{"formula": "Cu12Al3Ag", "sg": "C2/m, No. 12", "xc": "r2SCAN", "average volume per atom [Å3/atom]": 12.3}
{"formula": "CaCuO2", "sg": "Cmcm", "case": "(001) surface, 3.8 Å film", "xc": "r²SCAN+D3(BJ)-ATM", "VBM depth below vacuum [eV]": 4.61}